First-principles data

According to DFT (PBE), Cl incorporated on the N sublattice (Cl_N) (next to 4 Hf and 2 Zr) in ordered Hf₀.₅Zr₀.₅N [Pmma] (1-in-16 replacement) has a DOS within ~0.4 eV of EF of 0.271 states/eV per atom.
At the DFT (PBEsol) level, a neutral Zr-site vacancy (V_Zr) in C1 Hf2 N3 Zr2 [P3̄m1] (32-site supercell) shows a DOS within ~0.4 eV of EF of 0.255 states/eV per atom.
According to DFT (PBEsol), Cu incorporated on the Pt sublattice (Cu_Pt) in Hf2 Ir1 Pt1 Si2 [Pmc2₁] (1-in-4 replacement) has a DOS within ~0.4 eV of EF of 0.429 states/eV per atom.
According to WC, a nanosheet of As1 Cl1 Fe2 has a DOS within ~0.4 eV of EF of 0.477 states/eV per atom, a spin polarisation in the vicinity of the Fermi level of 26.30 % and a largest atomic spin magnetic moment of 2.359 μ_B.
According to DFT (PBE), a neutral N-site vacancy (V_N) in Hf1 N2 W1 [P6̄m2] (36-site supercell) has a DOS within ~0.4 eV of EF of 0.308 states/eV per atom.
According to BLYP, a neutral Sn-site vacancy (V_Sn) in ordered Sn₀.₁₂₅Ge₀.₇₅Si₀.₁₂₅ [P3m1] (32-site supercell) has a DOS within ~0.4 eV of EF of 0.200 states/eV per atom.
At the DFT (PBE) level, Te incorporated on the P sublattice (Te_P) in Cu1 I1 Mg1 P1 [Pmm2] (dopant: Te, 25%) (remark: doubtful) shows a DOS within ~0.4 eV of EF of 0.277 states/eV per atom.
At the AM05 level, Si4Ge3C [P-43m] shows a DOS within ~0.4 eV of EF of 0.101 states/eV per atom.
According to DFT-LDA, the (110) surface of tetragonal CrB (slab thickness = 6.1 Å) has a DOS within ~0.4 eV of EF of 0.697 states/eV per atom.
At the DFT (PBE) level, B4 Y1 [P4/mbm] shows a DOS within ~0.4 eV of EF of 0.118 states/eV per atom.
At the DFT (r2SCAN) level, pyrite-type PdS₂ [Pa3̄] (remark: doubtful: the average over energy may be far from the value at the Fermi level itself, and can even change the other way) shows a DOS within ~0.4 eV of EF of 0.542 states/eV per atom.
According to DFT (PBEsol), C5 Ta3 Ti2 [C2/m] has a DOS within ~0.4 eV of EF of 0.297 states/eV per atom.